Simulation summary

## VCr8 [I4/mmm], (100) surface, 4.2 Å film
r²SCAN results
remark: doubtful: the cells may be in different spin or electronic states, so their differences needn't come from the stated change
surface energy: 2.15 J/m2

## Pd2SnSe3 [P-3m1], (0001) surface, 10.0 Å film
GGA-PBEsol results
surface energy: 0.38 J/m2

## CrRh2 [I41/amd], (001)-oriented surface, 22.6 Å slab
r²SCAN results
remark: doubtful: it includes the strain energy of another functional's geometry
surface energy: 2.41 J/m2

## HfTi2Ga2 [P4/mbm], (100)-oriented surface, 7.2 Å slab
r²SCAN results
surface energy: 2.20 J/m2